Computed values

According to r²SCAN, PrBO3 (Pnma) has an ion-clamped dielectric constant of 3.56, an ε$_0$ − ε$_∞$ of 9.47, a refractive index (RI) of 1.89, an optical birefringence of 0.098, a reflectance R (hν < E$_g$) of 0.094 and an electronic polarizability of 6.61 Å³ per formula unit.

According to r²SCAN+U, TaFeO$_4$ (#60) (600 K) has a median heat-carrier MFP of 12 nm, a median phonon group velocity (heat-carrying modes) of 2.9 km/s and a κ-weighted median phonon relaxation time of 4.3 ps.